DFT-HSE06 run on bixbyite In2O3, palladium-on-indium substitution, on the In site with 6 O neighbours at a mean 2.18 Å, net spin 0 μB at charge +1 and 1 μB at charge 0 finished: mass-weighted atomic displacement between the relaxed +1 and 0 charge states = 2.19 amu^½ Å, peak atomic displacement for the +1/0 charge-state pair = 0.26 Å
DFT-r2SCAN run on indium zinc oxide (amorphous, 1 In per 5 Zn), O atom (bonded to 2 In and 2 Zn; 2.80 Å from the defect) at an O vacancy holding two H (charge +2; as one H on metal and a hydroxyl; the missing O was bonded to 2 In and 2 Zn; nearest metals Zn at 1.9 Å, Zn at 1.9 Å, In at 2.6 Å, In at 2.9 Å and Zn at 3.3 Å) (remark: not checked against measurements; a learned potential made the glass; without the cell's charged background, about 0.2 eV higher per unit of positive charge; with the core hole its sign may differ) finished: initial-state chemical shift of the O 1s binding energy from its mean in the defect-free film = 0.34 eV, defect-induced initial-state shift in the O 1s binding energy of the same atom = 0.38 eV
DFT-r2SCAN run on vacancy-compensated Gd-doped Pca2₁ HfO2, Gd on 12.5% of cation sites and vacancies on 3.12% of O sites, (111) film at 0% biaxial strain, one quasi-random Hf28Gd4O62 cell (remark: not checked against measurements) finished: unit-cell parameter a = 5.266 Å, b-axis lattice parameter = 5.087 Å, c-axis lattice constant = 5.138 Å
DD-PBE0 on HSE06 geometries run on wurtzite GaN in P63mc, Sc on Ga's site next to a vacancy of Ga, charge -1, spin 1, about Cs symmetry, nucleus: Ga with 4 N at 1.85 to 1.98 Å, 3.31 Å from the atom with the most spin, mean of 2 alike finished: ⁶⁹Ga nuclear quadrupole coupling eQV_zz/h = -24.7 MHz, Voronoi spin population of the atom = -0.001 electrons
r2SCAN+rVV10//rev-vdW-DF2 run on reaction AlH3(N(CH3)3)* → AlH3* + N(CH3)3* on Al-terminated RuAl(100) precovered with 1.9 dmbd per nm², 1.61 nm² cell, dmbd: 2,3-dimethylbutadiene (remark: the same calculation in rev-vdW-DF2 missed its lab check on clean surfaces' barriers; only an estimate, as no saddle converged; the clean surface's cell may differ in width) finished: transition-state energy relative to that on the clean surface, both referenced to the gas phase = 0.47 eV
HSE06 on r2SCAN geometries run on amorphous Ga-Zn oxide (Ga:Zn = 1:1), Ga atom (bonded to 4 O; 3.77 Å from the defect) at an O vacancy (charge 0; the missing O was bonded to 1 Ga and 2 Zn; nearest metals Ga at 1.5 Å, Zn at 1.6 Å, Zn at 1.7 Å, Zn at 3.5 Å and Zn at 3.6 Å) (remark: such values missed their lab check; a learned potential made the glass) finished: ⁷¹Ga QCC (C_Q) = -14.9 MHz
TASK on r2SCAN geometries run on hexagonal GaN (P63mc) with Bi substituting for 2.78% of the N atoms (1.2×10²¹ cm⁻³), periodic array of neutral dopants, at the undoped r2SCAN lattice, no spin-orbit coupling (remark: not checked against measurements) finished: calculated second in-gap impurity band from the bottom, centroid E − E_VBM = 1.43 eV, calculated bottom of the second impurity band from the bottom of the gap, referenced to the valence band maximum = 1.29 eV, calculated maximum energy of the second-lowest defect band in the gap above the VBM = 1.64 eV, filling of the second-lowest dopant-induced band in the gap = 100 %, fraction on the bismuth atom of the second-lowest impurity band in the gap = 34 %, share on Bi's neighbours of the second-lowest impurity band in the gap = 18 %
optB86b-vdW on r2SCAN geometries run on NiSi2 in Fm-3m, gallium diffusion by exchange with a vacancy, on Si's site, paired with a vacancy of Si (remark: the same calculation in r2SCAN missed its lab check; an upper bound) finished: activation energy for diffusion with a frozen-in vacancy concentration = 1.25 eV
HSE06-D3(BJ)//r2SCAN+rVV10 with a ωB97M-V cluster correction run on low-cristobalite SiO2(101) with 4.9 NH2 per square nanometre, etch step (*O)2SiF2 + HCl(g) → (*O)SiClF2 + *OH (HCl breaking the Si-O back bond; once the site has reacted with 1 HF), 1.63 nm² cell (remark: not checked against measurements; a proton is already shared or passed in the adsorbed state; the surface is metastable, as it has a lower form) finished: reactant adsorption energy (negative if bound) = -0.55 eV
DFT-PBEsol run on isolated C adatom on an h-BN monolayer (remark: not checked against measurements; the adatom is metastable, as it's lower once it enters or rearranges the surface) finished: adsorption energy relative to the free atom (negative = bound) = -1.550 eV
binary-encounter-Bethe (BEB) theory on G0W0 levels//ωB97X-D3(BJ) run on gaseous GeCpCl3, name: trichloro(cyclopentadienyl)germane (remark: not checked against measurements) finished: electron-impact TICS at 70 eV = 24.8 Å², electron-impact TICS at 100 eV = 23.8 Å², electron-impact TICS at 200 eV = 18.4 Å², electron-impact TICS at 500 eV = 10.6 Å², electron-impact TICS at 1000 eV = 6.34 Å²
DD-PBE0 on HSE06 geometries run on 3C-SiC in F-43m, silicon self-interstitial, 3C polytype, charge +2, spin 1, about C3v symmetry, nucleus: C with 4 Si at 1.88 to 1.89 Å, 5.67 Å from the atom with the most spin, mean of 9 alike (remark: the ground state is unsure; the cell is far too small for this state) finished: ¹³C Fermi contact term a = 7.71 MHz, axial component b of the carbon-13 hyperfine tensor (A∥ = a + 2b) = 0.03 MHz, Voronoi spin population of the atom = 0.004 electrons
PBEsol on r2SCAN geometries run on Ru2Al3 in I4/mmm, indium diffusion by exchange with a vacancy, on Ru's site, paired with a vacancy of Ru, rich limits set by the pure elements or spontaneous vacancies, ignoring other compounds (remark: the same calculation in r2SCAN missed its lab check; an upper bound; diffusion in real samples may be far faster) finished: Ru-rich activation energy for diffusion via equilibrium vacancies = 5.42 eV, Al-rich activation energy for diffusion via equilibrium vacancies = 3.75 eV
harmonic transition-state theory on rev-vdW-DF2 run on conversion of surface-bound N2H4 to surface-bound NH2NH and one H adatom on Ir(211) with acac preadsorbed at an areal density of 1.6 nm⁻², 1.82 nm² cell, acac: acetylacetonate (remark: this method missed its lab check on clean surfaces' barriers; the layer has a lower arrangement that the search missed; the layer rearranges into a lower form than its reference; the search may have missed a lower arrangement of the layer; any barrier to entering the layer is left out) finished: log₁₀ of the reaction probability per gas-surface collision at 300 °C, without blocking by the layer = 0.0
DD-r2SCAN run on HfSiO4 in I41/amd, Y on Hf's site next to Y on Hf's site, in its lowest form at each charge (remark: the pair may not be bound; not checked against measurements) finished: (1−/2−) CTL above the VBM = 1.56 eV, pressure derivative of the (-1/-2) level position above the valence-band maximum = 0 meV/GPa, pressure coefficient of the (-1/-2) transition level relative to the conduction band, as depth below the CBM = 24 meV/GPa
r2SCAN+rVV10 with HSE06 band edges run on CdI2-type HfS2, beryllium-on-hafnium substitution finished: (0/2−) CTL above the VBM = 0.66 eV, (0/2−) CTL below the CBM = 1.19 eV
r2SCAN+rVV10 + harmonic transition-state theory on rescaled r2SCAN geometries and vibrations run on ZrSi2 in Cmcm, P migration by the interstitial mechanism, at rest P takes a site of Si and pushes that atom out, in the fastest direction, along [100], under 1 bar each of PH3 and H2, as if the solution stayed dilute and no compound formed (remark: not checked against measurements; one saddle of the network is mostly a move of host atoms, with an assumed prefactor; a lower path may have been missed) finished: log₁₀ of the permeability Φ (atoms m⁻¹ s⁻¹) at 100 °C = -28.8, log₁₀ of the permeability Φ (atoms m⁻¹ s⁻¹) at 400 °C = -5.8, log₁₀ of the permeability Φ (atoms m⁻¹ s⁻¹) at 800 °C = 5.1
r2SCAN+rVV10 run on an O vacancy near the interface of nitrided SiO2 on the polar faces of 4H-SiC, 5.6 Å into the amorphous SiO2 from interface 1, the Si face, (0001), of 4H-SiC against nitrided SiO2, total charge 0, reaction: Si-Si + HF → Si-F + H-Si (remark: one path at one site in one model; may include a change elsewhere in the stack; more than one step, with one saddle converged; not checked against measurements) finished: TS energy referenced to the separated reactants, neutral site and gas-phase HF = 0.91 eV
ωB97M-V//r2SCAN+rVV10 run on BCl3 adsorption on SH- and H-covered Ge(100)-2×1, one SH and one H per dimer, all SH on the same side of the row, coverage 0.78 per nm², intact (remark: not checked against measurements) finished: electronic adsorption energy ΔE_ads, exothermic negative = -0.74 eV
RPBE//rev-vdW-DF2 run on HCOO adsorbed on the Rh(211) surface with 1.7 preadsorbed Cp ligands per nm², 1.78 nm² cell (remark: the same calculation in rev-vdW-DF2 missed its lab check on clean surfaces; the search may have missed a lower arrangement of the layer; the clean surface's cell may differ in width) finished: change in adsorption energy relative to the clean surface (positive = weaker binding) = -0.01 eV
DFT-HSE06 run on InAl3P4 in P-43m, Sn on Al's site, an ordered alloy (remark: a lower state may be missing; a further charge may be stable; this method missed its lab check) finished: highest stable charge state = 1 e, q_min (lowest stable charge state) = 0.00 e
DFT-r2SCAN run on Cu substituting for Al at the coincidence interface of NiAl(110) with bcc Ta(110), one solute atom per 0.70 nm², matched at 2:3 surface cells, rotated by 0°, Ta strained by 0.1% and 0.1% (remark: not checked against measurements; an idealized interface, with no sites tried inside the Ta; the conductor would break within itself first) finished: E_seg,FS referenced to a substitutional solute in bulk NiAl, solute on the Ta fracture surface, negative if attractive = 1.43 eV
DFT-HSE06 run on cubic diamond (C), oxygen–vacancy defect pair (O_C–V_C), in its lowest form at each charge (remark: the spin is unsure) finished: charge-state -1 relaxation volume, Fermi level pinned to the valence band edge = 2.3 Å3, relaxation volume of the defect with charge -1, electron chemical potential at the CBM = 1.4 Å3, (dE_f/dε_∥)_min over orientations, (001) biaxial strain, tension positive, q = -1, EF = E_VBM = -163 meV/%, max. slope of formation energy vs. (001) biaxial tensile strain across orientational variants of the defect, q = -1, EF = VBM = -24 meV/%, strain sensitivity of the defect formation energy under [110] uniaxial tensile stress, signed minimum over orientations (q = -1, Fermi level at VBM) = -129 meV/%, formation energy change per unit tensile strain under [110] uniaxial stress, highest value over orientations, q = -1, EF at the valence band maximum = 73 meV/%
DFT-r2SCAN run on F_N near the Si3N4/GaN heterointerface on the polar faces, 1.2 Å into the GaN from interface 1, the Ga face, (0001), of GaN against Si3N4 (remark: one site in one model; shallow levels aren't counted) finished: thermodynamically stable charge state for EF at the GaN valence band maximum = 2 e, equilibrium charge state with EF at the conduction band edge of GaN = 0.00 e